DFT results

We ran SevenNet-0 (machine-learned potential) on Li$_{4}$TiSnO$_{6}$ in C2/m (remark: doubtful: the cell and its end members may not have kept one structure) and found that its enthalpy of mixing ΔH$_{mix}$ from the Cmmm end members Li$_{2}$SnO$_{3}$ and Li$_{2}$TiO$_{3}$ is 12.81 meV per atom.